Calculated properties

compound, space group, method, density [g/cm³], mean distance to the nearest neighbour [Å], lattice constant a [Å], lattice constant b [Å], lattice constant c [Å], mean distance from the Cu site to its 12 nearest neighbours [Å]
CuFeNi4, Pmmm, DFT-PBEsol, 9.197, 2.458, 2.463, 3.502, 7.414, 2.477